r2SCAN+rVV10 gives the etch step CF3I(g) → CF3 (on 1 O and 2 Sr) + I (on 2 Sr) (CF3I breaking its C-I bond) on SrO termination of the clean tetragonal SrTiO₃(001) surface (1.21 nm² surface cell) a Bader charge of the reacting Sr atom at the transition state of 1.61 e, a Bader charge of the reacting O atom at the transition state of -1.20 e, a Bader charge of the reacting C atom at the transition state of 1.82 e and a Bader charge of the reacting I atom at the transition state of -0.25 e.